Computed values

BaSrCd3Hg [R3m] was studied in DFT (r2SCAN), where its ΔE_f equals -0.36 eV/atom.
Within r2SCAN+rVV10, β-Co2As2O7 [C2/m] is found to have a ΔE_f of -1.31 eV/atom.